DFT results

At the SOGGA level, Ga substituting for Ge in Ba2IrPtGe in P4/nmm (12.5% Ga) shows a DOS within ~0.4 eV of EF of 0.396 states/eV per atom.
At the r2SCAN+SOC level, the Vac_Si^{0} defect (4-fold site) in Ca2Cu4GaSi3 in P-4m2 (simulation box of 30 atoms) shows a DOS within ~0.4 eV of EF of 0.406 states/eV per atom.
According to LDA, Sb substituting for Si (site 5 of 5) in Sn3Si5C6Ge2 in P1 (1 in 10) (remark: doubtful: the cells may differ in a second way, such as a distortion that only some of them made, so their differences needn't come from the stated change) has a DOS within ~0.4 eV of EF of 0.146 states/eV per atom.
At the LDA level, Ni3Ru2Si5 in Cmmm shows a DOS within ~0.4 eV of EF of 0.360 states/eV per atom.
According to r2SCAN, the Ti_Ta^{0} defect (3-fold site) in C4Si2Ta3Ti3 in P-3m1 (simulation box of 48 atoms) has a DOS within ~0.4 eV of EF of 0.316 states/eV per atom.
At the rev-vdW-DF2 level, Ba3KNb4O12 in P4/mmm shows a DOS within ~0.4 eV of EF of 0.229 states/eV per atom.
At the LAK level, B2NbTa in P4/mmm shows a DOS within ~0.4 eV of EF of 0.184 states/eV per atom.
According to HSE06, the Hf_W defect (next to 11 Pd and 1 W) in Pd13W3 in Amm2 (1 out of 6) has a DOS within ~0.4 eV of EF of 0.481 states/eV per atom.
At the HSE06 level, Mn substituting for Sc in MgSc2Si2 in P4/mbm (1 in 12) shows a DOS within ~0.4 eV of EF of 0.296 states/eV per atom, a near-EF spin polarization of 7.80 %, a total magnetic moment per cell of 4.048 μB and a max. atomic spin moment ms of 4.381 μB.
At the rev-vdW-DF2 level, ScIrSn in P4/nmm shows a DOS within ~0.4 eV of EF of 0.385 states/eV per atom.
According to optPBE-vdW, Mn3RhTi4 in Pmmm has a DOS within ~0.4 eV of EF of 0.890 states/eV per atom, a near-EF spin polarization of -29.11 % and a max. atomic spin moment ms of 0.571 μB.
According to HSE06, Co2Si2W in I4/mmm has a DOS within ~0.4 eV of EF of 0.404 states/eV per atom.
At the EV93 level, the Zn_Ga defect in Cu3Ga2Y in P6/mmm (1 out of 12) shows a DOS within ~0.4 eV of EF of 0.477 states/eV per atom.
According to rMS-RPBEl, B20 NiSi in P213 has a DOS within ~0.4 eV of EF of 0.344 states/eV per atom.
At the TM level, a neutral Pt-on-Mg antisite in MgPt5Sn in P4/mmm (28-atom cell) shows a DOS within ~0.4 eV of EF of 0.704 states/eV per atom.
At the AM05 level, Ga2MgRh4Zn in P4/mmm shows a DOS within ~0.4 eV of EF of 0.319 states/eV per atom.
At the LDA level, the Br_S defect in GeIn2STe2 in I4mm (1 out of 5) shows a DOS within ~0.4 eV of EF of 0.400 states/eV per atom.
At the PBEsol level, the Ni_Ta defect in D022 tantalum trialuminide in I4/mmm (1 out of 9) shows a DOS within ~0.4 eV of EF of 0.230 states/eV per atom.
According to r2SCAN, the Zn_Ti defect in dititanium carbide (Ti2C) in I41/amd (1 out of 16) has a DOS within ~0.4 eV of EF of 0.554 states/eV per atom.
According to r2SCAN, the Vac_Ba^{0} defect in Ag3Al4Ba2In in P-4m2 (simulation box of 30 atoms) has a DOS within ~0.4 eV of EF of 0.521 states/eV per atom.
According to r2SCAN, the Vac_Si^{0} defect (site 1 of 2) in C6Nb3Si2W in P3m1 (simulation box of 36 atoms) has a DOS within ~0.4 eV of EF of 0.419 states/eV per atom.
According to HSE06, the N_C^{0} defect in C2Hf2NZr in P-3m1 (simulation box of 24 atoms) has a DOS within ~0.4 eV of EF of 0.153 states/eV per atom.
At the OFR2 level, the Lu_Sc defect in Ga3Ge2RuSc3 in P31m (1 out of 9) shows a DOS within ~0.4 eV of EF of 0.289 states/eV per atom.
According to r2SCAN+SOC, the Vac_Pt^{0} defect (site 4 of 4) in Al9CuNiPt4 in P1 (simulation box of 45 atoms) has a DOS within ~0.4 eV of EF of 0.419 states/eV per atom.